Computed values

r²SCAN gives Ba2GeO4 [Ama2, orthorhombic] (at the lattice parameters of Sr2GeO4) a mean distance to the closest neighbouring atom of 1.936 angstrom.
r²SCAN gives MoP [P-6m2, hexagonal] (shear strain of +1.2% between the [11-20] and [0001] directions) a mean distance to the closest neighbouring atom of 2.441 angstrom, a minimum first-shell distance around Mo of 2.441 angstrom and a largest Mo–ligand distance in the first coordination shell of 2.466 angstrom.
HSE06+D3 gives cinnabar (HgS) (shear strain of +0.75% between the [0001] and [1-100] directions) a mean distance to the closest neighbouring atom of 2.366 angstrom, a minimum first-shell distance around S of 2.365 angstrom and a largest S–ligand distance in the first coordination shell of 2.366 angstrom.
r²SCAN gives TaAsO5 [P4/n] (remark: doubtful: two programs disagree under PBEsol) a mean distance to the closest neighbouring atom of 1.719 angstrom and an average distance from As to its 4 nearest neighbors of 1.676 angstrom.
r²SCAN gives Nb2O5 [C2/m] (+3% uniaxial strain along [001], other dimensions held) a mean distance to the closest neighbouring atom of 1.856 angstrom, a minimum first-shell distance around Nb of 1.815 angstrom and a largest Nb–ligand distance in the first coordination shell of 2.141 angstrom.
r²SCAN predicts that InScAl3N5 [R3m] (on the lattice of InGaAl3N5) has a mean distance to the closest neighbouring atom of 1.910 angstrom and an average nearest-neighbor distance at the 4-coordinate Sc site of 2.023 angstrom.
GGA-PBEsol predicts that AuIn4Pd2 [C2/m, monoclinic] (shear strain of +1.5% between the [010] and [001] directions) has a mean distance to the closest neighbouring atom of 2.717 angstrom, a minimum first-shell distance around Au of 2.760 angstrom and a largest Au–ligand distance in the first coordination shell of 2.868 angstrom.
GGA-PBEsol predicts that SrZnAsF [P4/nmm] (on the lattice of BaZnAsF) has a mean distance to the closest neighbouring atom of 2.565 angstrom and an average nearest-neighbor distance at the 4-coordinate Sr site of 2.528 angstrom.
r²SCAN predicts that AsPdSr [P6_3/mmc, hexagonal] (at the lattice parameters of SrPdP) has a mean distance to the closest neighbouring atom of 2.680 angstrom and an average nearest-neighbor distance at the 3-coordinate As site of 2.385 angstrom.
HSE predicts that LaMoN3 [Ama2, orthorhombic] (at the lattice parameters of YMoN3) has a mean distance to the closest neighbouring atom of 1.930 angstrom and an average nearest-neighbor distance at the 6-coordinate La site of 2.422 angstrom.
r²SCAN predicts that AgCu2Ga [P4/mmm, tetragonal] (at the lattice parameters of RhCu2Ga) has a mean distance to the closest neighbouring atom of 2.544 angstrom and an average nearest-neighbor distance at the 12-coordinate Ag site of 2.619 angstrom.
r²SCAN predicts that Nb2Si [P63/mmc] (on the lattice of Hf2Si) has a mean distance to the closest neighbouring atom of 2.760 angstrom and a mean first-shell distance ⟨R⟩ for the Nb site of 2.990 angstrom.
r²SCAN gives zinc blende CdTe [F-43m, cubic] (under uniaxial strain of +4.5% in the [110] direction, other dimensions fixed) a mean distance to the closest neighbouring atom of 2.869 angstrom, a minimum first-shell distance around Cd of 2.869 angstrom and a largest Cd–ligand distance in the first coordination shell of 2.898 angstrom.
r²SCAN gives In7AlP8 [F-43m] (on the lattice of In7AlAs8) a mean distance to the closest neighbouring atom of 2.585 angstrom and an average nearest-neighbor distance at the 4-coordinate P site of 2.622 angstrom.
r²SCAN predicts that rhombohedral BaBiO3 (shear strain of +1.12% between the [1-100] and [0001] directions) (remark: doubtful: the cells may differ in a second way, such as a distortion that only some of them made, so their differences needn't come from the stated change) has a mean distance to the closest neighbouring atom of 2.258 angstrom, a minimum first-shell distance around Bi of 2.121 angstrom and a largest Bi–ligand distance in the first coordination shell of 2.305 angstrom.
r²SCAN predicts that InSe2V [P-6m2, hexagonal] (shear strain of +2.25% between the [0001] and [1-100] directions) has a mean distance to the closest neighbouring atom of 2.594 angstrom, a minimum first-shell distance around Se of 2.467 angstrom and a largest Se–ligand distance in the first coordination shell of 2.471 angstrom.